DFT results

Q: What does PBE give for tetragonal In2BP3 (space group No. 119) (remark: doubtful: the gap is so narrow that the bands may be inverted)?
A: The mean electron mass is 0.12 electron masses.

Task: estimate the PBEsol result for rhombohedral sodium azide (at 9 GPa).
Answer: change in volume -20.17 %

Q: What does PBEsol give for antifluorite magnesium germanide (space group No. 225) (with the lattice vectors of Mg2Si)?
A: The lowest optical phonon at the zone centre (negative if imaginary) is 223.4 cm⁻¹.

Q: What does r²SCAN give for tetragonal SnPb2Se2Te (space group No. 139)?
A: The lattice constant a is 4.417 Å, the lattice constant c is 18.72 Å, the density is 7.447 g/cm³ and the mean distance to the nearest neighbour is 3.078 Å.

Q: What does PBEsol give for antifluorite Na2S (space group Fm-3m)?
A: The mean electron mass is 0.28 electron masses.

Q: What does LDA give for zinc-blende beryllium telluride (at 4 GPa)?
A: The volume is 20.3 Å³ per atom.

Q: What does PBEsol give for tetragonal Co2YSi2 (space group No. 139)?
A: The density of states within about 0.2 eV of the Fermi level is 0.570 states/eV per atom, the shear modulus (Hill average) is 101.2 GPa, the Young's modulus (Hill average) is 250.5 GPa, the elastic constant C11 is 269.2 GPa, the elastic constant C12 is 103.2 GPa and the elastic constant C13 is 108.4 GPa.

Q: What does PBE give for tetragonal Zn2SeO (space group No. 115) (remark: doubtful: the cell and its end members may not have kept one structure)?
A: The energy of mixing from ZnSe and ZnO in the F-43m structure is 160.4 meV/atom.